Simulation summary

With TM, we obtain for a neutral Hf_Ga center in ordered HfGa₀.₅Al₁.₅ in R3̄m (24-atom cell, from the pure elements) (remark: doubtful: it includes the strain energy of another functional's geometry) a formation enthalpy of 1.91 eV.

Calculations on a neutral Vac_O center (site 4 of 4) in WTi₂IrO₈ in Cmm2 (24-atom cell, from the pure elements) with r2SCAN yield a formation enthalpy of 4.54 eV.

With PBEsol, we obtain for a neutral Sn vacancy (5-fold site) in La2Pt4AuSn3 in P-4m2 (30-atom cell, from the pure elements) a formation enthalpy of 2.35 eV.

With PBEsol, we obtain for a neutral Vac_Co center (site 1 of 2) in FeCoNiB₃ in Pm (48-atom cell, from the pure elements) (remark: doubtful) a formation enthalpy of 1.78 eV.